First-principles data

Crystal & System & Method & Remark & Result \\
\hline
O2(ads) on Si0.5Ge0.5(100)-(2×1)-Cl, with two Cl per dimer, one on each atom & 0.82 intact molecules per nm² & HSE06-D3//r²SCAN+rVV10 & not checked against measurements; one random arrangement of the alloy; at best metastable, as a reacted form is lower in r2SCAN+rVV10; a bond of the surface opens & adsorption energy (negative if bound) -0.43 eV \\
adsorbed C6H6 on Si-terminated tetragonal MoSi2(112) & - & r²SCAN+rVV10//rev-vdW-DF2 & the same calculation in rev-vdW-DF2 missed its lab check & adsorption energy E_ads (negative = bound) -0.94 eV; E_f (vs. CH4(g), H2(g)) 6.32 eV \\
Ru(chd)(CO)3 adsorbed on Ru(0001) precovered with 7.5 O per nm² & 1.59 nm² cell, chd: 1,3-cyclohexadiene & optB88-vdW//rev-vdW-DF2 & the same calculation in rev-vdW-DF2 missed its lab check on clean surfaces & adsorption energy E_ads (negative = bound) -2.42 eV; ΔΔE_ads vs. clean surface (positive = weaker binding) 1.02 eV \\
CH2 on fluorinated alpha-Al2O3(0001) with 15.3 bridge-bonded F per nm² & 0.73 intact molecules per nm² & ωB97M-V//r²SCAN+rVV10 & not checked against measurements; at best metastable, as a reacted form is lower in r2SCAN+rVV10; a bond of the surface opens & adsorption energy (negative if bound) -0.47 eV \\
SiH2Cl2 adsorbed on freestanding monolayer h-BN & 0.74 intact molecules per nm² & ωB97M-V//r²SCAN+rVV10 & not checked against measurements & adsorption energy (negative if bound) -0.37 eV \\
TiF4 adsorbate on a bare m-ZrO2(-111) slab & 0.75 intact molecules per nm² & RPBE-D3//r²SCAN+rVV10 & not checked against measurements & adsorption energy (negative if bound) -1.70 eV \\
N2H4 adsorbed on dried amorphous SiO2, with strained, exposed Si and 1.4 free OH per nm² & coverage 0.69 per nm², intact & rev-vdW-DF2//r²SCAN+rVV10 & the same calculation in r2SCAN+rVV10 missed its lab check; one small patch, and a learned potential made the glass; the surface is metastable, as it has a lower form & adsorption energy (negative if bound) -1.68 eV \\
Ni(Me-amd)2 adsorbed on Ni/Si-terminated NiSi(111) & Me-amd: N,N'-dimethylacetamidinate & optB88-vdW//rev-vdW-DF2 & the same calculation in rev-vdW-DF2 missed its lab check & adsorption energy E_ads (negative = bound) -4.96 eV; ΔEf [Ni(s), CH4(g), NH3(g), H2(g) reference] 5.25 eV \\
BuPO3H2 adsorbed on hydroxylated monoclinic HfO2(-111), with 2.3 terminal OH and 2.3 bridging OH per nm² & 0.76 intact molecules per nm² & HSE06-D3//r²SCAN+rVV10 & not checked against measurements; at best metastable, as a reacted form is lower in r2SCAN+rVV10 & adsorption energy (negative if bound) -2.78 eV \\
AlCl3 on Si(110) terminated by one H atom per surface Si atom & 0.80 intact molecules per nm² & RPA+rSE@PBEsol//r²SCAN+rVV10 & not checked against measurements; counts from the monomer, though the vapour can be largely dimers & adsorption energy (negative if bound) -0.65 eV \\
Zr(NEtMe)4 adsorbed on bare Mo(110) & coverage 0.65 per nm², intact & vdW-DF2 & the same calculation in r2SCAN+rVV10 missed its lab check & adsorption energy (negative if bound) -1.76 eV \\
EtCpH on Ir(211) & EtCpH: 1-ethylcyclopentadiene & RPBE//rev-vdW-DF2 & the same calculation in rev-vdW-DF2 missed its lab check & adsorption energy E_ads (negative = bound) -1.89 eV; E_f (vs. CH4(g), H2(g)) 6.06 eV \\
atomic Cl adsorbed on GaN(0001), with three Cl for every four top Ga atoms & coverage of 0.95 nm⁻² & rev-vdW-DF2//r²SCAN+rVV10 & not checked against measurements; the slab has an unscreened polarization field; at best metastable, as a reacted form is lower in r2SCAN+rVV10 & adsorption energy (negative if bound) -1.09 eV; adsorption energy relative to ½ Cl2 0.32 eV \\
HMe-amd adsorbed on Si-terminated MnP-type RhSi(011) (axes b < a < c) & HMe-amd: N,N'-dimethylacetamidine & RPBE//rev-vdW-DF2 & the same calculation in rev-vdW-DF2 missed its lab check & adsorption energy E_ads (negative = bound) -1.05 eV; energy of formation from CH4(g), NH3(g) and H2(g) 4.27 eV \\
Ta(NtBu)(NEt2)3 adsorbed on fluorinated wurtzite ZnO(10-10), with 11.9 F per nm² & coverage 0.50 per nm², intact & RPBE-D3//r²SCAN+rVV10 & not checked against measurements; the surface is metastable, as it has a lower form; a bond of the surface opens & adsorption energy (negative if bound) -2.07 eV \\
Si2Cl6 adsorbed on β-Si3N4(0001) with 6.0 NH2 and 6.0 NH per nm² & coverage 0.67 per nm², intact & ωB97M-V//r²SCAN+rVV10 & not checked against measurements & adsorption energy (negative if bound) -0.82 eV \\
Al(Me-amd)I2 adsorbed on Al-terminated θ-CuAl2(001) & Me-amd: N,N'-dimethylacetamidinate & r²SCAN+rVV10//rev-vdW-DF2 & the same calculation in rev-vdW-DF2 missed its lab check & adsorption energy E_ads (negative = bound) -2.31 eV; formation energy referenced to solid Al and gas-phase CH4, NH3, HI and H2 -0.69 eV \\
C2H2 adsorbed on Co(0001) & - & optB88-vdW//rev-vdW-DF2 & the same calculation in rev-vdW-DF2 missed its lab check & adsorption energy E_ads (negative = bound) -2.76 eV; E_f (vs. CH4(g), H2(g)) 1.67 eV \\
SiI4 adsorbed on the Si-terminated TiSi(210) surface (b < c < a) & - & r²SCAN+rVV10//rev-vdW-DF2 & the same calculation in rev-vdW-DF2 missed its lab check; an adsorbate has partly split; some starts fell apart, so it may be short-lived & adsorption energy E_ads (negative = bound) -2.64 eV; energy of formation from HI(g), SiH4(g) and H2(g) -5.39 eV \\
tricarbonyl(2,3-dimethylbutadiene)ruthenium adsorbed on hydroxylated anatase TiO2(001), with 4.7 terminal OH per nm² & 0.78 intact molecules per nm² & HSE06-D3//r²SCAN+rVV10 & not checked against measurements; the real surface's reconstruction is left out & adsorption energy (negative if bound) -0.90 eV \\
AlCpI2 adsorbed on Al/Co-terminated CoAl(110) & - & r²SCAN+rVV10//rev-vdW-DF2 & the same calculation in rev-vdW-DF2 missed its lab check; a bond is so stretched that an adsorbate may be little more than its pieces; close to its periodic image, so may depend on the cell's size; the slab's lower magnetic state isn't used & adsorption energy E_ads (negative = bound) -4.72 eV; ΔEf [Al(s), CH4(g), HI(g), H2(g) reference] -0.28 eV \\
surface-bound MoO2 on (001)-oriented, Mo/N-terminated beta-phase Mo2N & - & r²SCAN+rVV10//rev-vdW-DF2 & the same calculation in rev-vdW-DF2 missed its lab check & adsorption energy E_ads (negative = bound) -6.55 eV; formation energy, ΔE_form, using solid Mo, H2O gas and H2 gas as references -2.11 eV \\
atomic Cl adsorbed on N-terminated ε-TaN(10-11) & - & r²SCAN+rVV10//rev-vdW-DF2 & the same calculation in rev-vdW-DF2 missed its lab check & adsorption energy E_ads (negative = bound) -4.95 eV; E_f (vs. HCl(g), H2(g)) -2.68 eV \\
CO on an unpassivated Ge(100) wafer surface, p(2×2) with buckled dimers & 0.78 intact molecules per nm² & RPA+rSE@PBEsol//r²SCAN+rVV10 & this method missed its lab check; probably bound too strongly, as single excitations are large & adsorption energy (negative if bound) -0.46 eV \\
InMe3 adsorbed on W(110), with half a layer of O in threefold hollows (2×1) & 0.88 intact molecules per nm² & r²SCAN+rVV10 & not checked against measurements; at best metastable, as a reacted form is lower in r2SCAN+rVV10 & adsorption energy (negative if bound) -0.92 eV \\
CH3CCH adsorbed on NiAl(110) exposing both Al and Ni atoms & - & RPBE//rev-vdW-DF2 & the same calculation in rev-vdW-DF2 missed its lab check & adsorption energy E_ads (negative = bound) -1.13 eV; E_f (vs. CH4(g), H2(g)) 3.83 eV \\
TiCl4 adsorbed on single-layer WS2 without a substrate & 0.72 intact molecules per nm² & rev-vdW-DF2//r²SCAN+rVV10 & not checked against measurements & adsorption energy (negative if bound) -0.40 eV \\
TiCl4 on the clean rutile GeO2(110) surface & 0.93 intact molecules per nm² & rev-vdW-DF2//r²SCAN+rVV10 & not checked against measurements; partly dissociated, with a bond stretched by over 18%; depends on the slab's thickness; at best metastable, as a reacted form is lower in r2SCAN+rVV10 & adsorption energy (negative if bound) -1.06 eV \\
Sn(NMe2)4 adsorbed on 4H-SiC(0001), with one H on each top Si atom & 1.02 intact molecules per nm² & RPBE-D3//r²SCAN+rVV10 & not checked against measurements & adsorption energy (negative if bound) -0.58 eV \\
Al(CH3CH(CH2)CH3)2(CH3O) adsorbed on Al-terminated Al3Ta(110) & - & rev-vdW-DF2 & this method missed its lab check; a bond is so stretched that an adsorbate may be little more than its pieces; some starts fell apart, so it may be short-lived & adsorption energy E_ads (negative = bound) -2.35 eV; ΔEf [Al(s), CH4(g), H2O(g), H2(g) reference] 3.19 eV \\
CH3CCH adsorbed on TiN(100) exposing both N and Ti atoms & - & optB88-vdW//rev-vdW-DF2 & the same calculation in rev-vdW-DF2 missed its lab check & adsorption energy E_ads (negative = bound) -0.61 eV; E_f (vs. CH4(g), H2(g)) 4.16 eV \\